CrPtTe₄ (No. 10), at 2 GPa | DFT (PBE) | density of states N(E) averaged over approximately E_F ± 0.2 eV 0.351 states/eV per atom | near-E_F spin polarization 10.42 % | largest on-site spin moment 3.322 μ_B
ZrTaSi₂ (No. 11), -2.4% uniaxial strain along [001], other dimensions held | DFT (PBEsol) | density of states N(E) averaged over approximately E_F ± 0.2 eV 0.447 states/eV per atom | total energy per atom referenced to zero strain 8.314 meV/atom | uniaxial stress σ (positive in tension) -7.045 GPa
Ge₃Pb₂C₃ (No. 156) | DFT (PBE) | density of states N(E) averaged over approximately E_F ± 0.2 eV 0.336 states/eV per atom
LiCu3 (I4/mmm), -1.5% biaxial strain in the (110) plane, other dimensions held | DFT (PBE) | density of states N(E) averaged over approximately E_F ± 0.2 eV 0.304 states/eV per atom | ⟨v_F⟩ 8.926 10⁵ m/s | total energy per atom referenced to zero strain 4.112 meV/atom | mean in-plane stress σ_∥ (positive = tensile) -3.555 GPa
Cu₆AlSn (No. 25) | PW91 | density of states N(E) averaged over approximately E_F ± 0.2 eV 0.277 states/eV per atom
GeSi2C2 (R3m), at 1.5 GPa | DFT-LDA | density of states N(E) averaged over approximately E_F ± 0.2 eV 0.195 states/eV per atom
PdGe (P213), on the lattice of CoGe | DFT (PBEsol) (remark: doubtful) | density of states N(E) averaged over approximately E_F ± 0.2 eV 0.225 states/eV per atom
MnZn₃ (No. 221) | LAK (remark: not the ground state) | density of states N(E) averaged over approximately E_F ± 0.2 eV 0.446 states/eV per atom | ⟨v_F⟩ 7.489 10⁵ m/s | near-E_F spin polarization -42.91 % | largest on-site spin moment 3.816 μ_B; vs lab value: MnZn3 (α): ordered moment = 2.5 μB (for Mn, neutron diffraction)